We ran ωB97M-V/SMD//B3LYP-D4 with no outer waters on aqueous [TiF(OH)4]²⁻ (trigonal bipyramidal, doublet) and found that its Wiberg bond order of the Ti–F bond is 0.40, its WBI_min(Ti–OH) is 0.53 and its maximum titanium–hydroxide bond order (Wiberg) is 0.65.